Calculations on the fourth transition state in the aqueous cleavage of the Si-N bond of Si(NH2)2F-NH2 (a cluster model of silicon nitride) by F⁻ (3 further explicit waters, etchant at 1 mol/L, associative path; at this point: Si-N breaks) with B3LYP-D4/C-PCM yield a Si-N distance (bond to the leaving group) of 2.904 Å and a magnitude of the imaginary frequency of 85 cm-1. With B3LYP-D4/C-PCM, we obtain for the fifth intermediate in the aqueous cleavage of the Si-N bond of Si(NH2)2F-NH2 (a cluster model of silicon nitride) by H3PO4 (3 further explicit waters, etchant at 1 mol/L, associative path; at this point: adduct) a Si-N distance (bond to the leaving group) of 1.946 Å. With ωB97X-D3(BJ), we obtain for the gas-phase ligand exchange SiH3N(CH3)2 + AlH(CH3)2 → SiH4 + Al(N(CH3)2)(CH3)2 a Si-N distance (reacting bond in the first reactant) of 1.72 Å, a Si-N Mayer bond order (reacting bond in the first reactant) of 1.11, a Hirshfeld charge on the Si in the first reactant of 0.34 e, a Al-H distance (reacting bond in the second reactant) of 1.59 Å, a Al-H Mayer bond order (reacting bond in the second reactant) of 0.94 and a Hirshfeld charge on the Al in the second reactant of 0.55 e. Calculations on the third intermediate in the aqueous cleavage of the Si-N bond of Si(NHSiH3)2F-NHSiH3 (a cluster model of silicon nitride) by H2O2 (keeping its O-O bond) (3 further explicit waters, etchant at 1 mol/L, associative path; at this point: adduct) with B3LYP-D4/C-PCM yield a Si-N distance (bond to the leaving group) of 1.888 Å, a Si-O distance (new bond) of 1.796 Å and an angle between the new bond and the bond to the leaving group of 88 degrees. Calculations on the first intermediate in the aqueous cleavage of the Si-N bond of Si(NH2)3-N(SiH3)2 (a cluster model of silicon nitride) by HF2⁻ with NH4⁺ (3 further explicit waters, etchant at 1 mol/L, its parts already together, associative path; at this point: adduct) with B3LYP-D4/C-PCM yield a Si-N distance (bond to the leaving group) of 1.766 Å, a Si-F distance (new bond) of 1.728 Å and an angle between the new bond and the bond to the leaving group of 92 degrees. With B3LYP-D4/C-PCM, we obtain for the first transition state in the aqueous cleavage of the Si-N bond of Si(NHSiH3)(NH2)2-NHSiH3 (a cluster model of silicon nitride) by HF with H3O⁺ (3 further explicit waters, etchant at 1 mol/L, its parts already together, associative path; at this point: Si-F forms) a Si-N distance (bond to the leaving group) of 1.704 Å, a magnitude of the imaginary frequency of 101 cm-1, a Si-F distance (forming bond) of 2.489 Å and an angle between the forming bond and the bond to the leaving group of 176 degrees. With B3LYP-D4/C-PCM, we obtain for the first intermediate in the aqueous cleavage of the Si-N bond of Si(OSiH3)(NH2)2-NHSiH3 (a cluster model of silicon oxynitride) by OH⁻ (3 further explicit waters, etchant at 1 mol/L, associative path; at this point: adduct) a Si-N distance (bond to the leaving group) of 1.754 Å. Calculations on the fourth intermediate in the aqueous cleavage of the Si-N bond of Si(NH2)F2-N(SiH3)2 (a cluster model of silicon nitride) by HF with H3O⁺ (3 further explicit waters, etchant at 1 mol/L, its parts already together, associative path; at this point: adduct) with B3LYP-D4/C-PCM yield a Si-N distance (bond to the leaving group) of 1.975 Å, a Si-O distance (new bond) of 1.748 Å and an angle between the new bond and the bond to the leaving group of 90 degrees. Calculations on the fourth transition state in the aqueous cleavage of the Si-N bond of Si(NH2)2F-NHSiH3 (a cluster model of silicon nitride) by acid hydrolysis with H3O⁺ (2 further explicit waters, etchant at 1 mol/L, associative path; at this point: 2 H transfers) with B3LYP-D4/C-PCM yield a Si-N distance (bond to the leaving group) of 1.852 Å and a magnitude of the imaginary frequency of 764 cm-1. Calculations on the first transition state for H3PO4-assisted hydrolysis of the Si–N bond in the silicon nitride cluster model Si(NH2)2(OH)-NH2 in aqueous solution (3 further explicit waters, etchant at 1 mol/L, associative path; at this point: Si-O forms) with B3LYP-D4/C-PCM yield a Si-N distance (bond to the leaving group) of 1.877 Å, a magnitude of the imaginary frequency of 92 cm-1, a Si-O distance (forming bond) of 2.445 Å and an angle between the forming bond and the bond to the leaving group of 177 degrees. With B3LYP-D4/C-PCM, we obtain for the intermediate in the aqueous cleavage of the Si-N bond of Si(OH)3-NH2 (a cluster model of silicon nitride) by acid hydrolysis with H3O⁺ (2 further explicit waters, etchant at 1 mol/L, associative path; at this point: adduct) a Si-N distance (bond to the leaving group) of 1.922 Å. Calculations on the fifth transition state in the aqueous cleavage of the Si-N bond of SiH(NH2)2-NHSiH3 (a cluster model of hydrogen-rich nitride or polysilazane) by H3PO4 (3 further explicit waters, etchant at 1 mol/L, associative path; at this point: Si-N breaks) with B3LYP-D4/C-PCM yield a Si-N distance (bond to the leaving group) of 2.648 Å and a magnitude of the imaginary frequency of 94 cm-1.